First-principles data

HSE06 predicts that ZrMoN [Pmn21, No. 31] (fixed TiMoN cell) has a calculated E_gap of 0.00 eV.